DFT results

NaGeNO (Pmmn) by DFT (PBEsol) => heat of formation -0.89 eV atom⁻¹